According to DD-RSH-CAM, a neutral P-on-Sb antisite in In5P3Sb2 (C2) (40-atom cell) has a calculated widest band gap in the vicinity of the Fermi level of 0.651 eV and a calculated ε(lowest unoccupied) − ε(highest occupied) of 0.651 eV.
At the HSE06 hybrid DFT level, a (110)-oriented NiTaHf2 surface (P4/mmm, No. 123) (6.6 Å thick) shows a calculated band-gap energy of 0.0 eV.
According to r2SCAN meta-GGA, a (010)-oriented CuSr2 surface (Pnma, No. 62) (8.6 Å thick) has a work function of 2.7 eV.
According to PET-OMat-S (machine-learned potential), Co2NiAu6Ga6 (R3) has an isotropic shear modulus μ (Hill approximation) of 17.48 GPa, a VRH-averaged elastic modulus E of 49.62 GPa, an ω_max(Γ) of the simulation cell of 220.7 cm⁻¹, a ΔE_mix vs. P3m1 CoAu2Ga2 and P3m1 NiAu2Ga2 of -1.124 meV atom⁻¹, an isotropic Poisson ratio (VRH) of 0.419 and a polycrystalline longitudinal sound velocity of 3.313 km/s.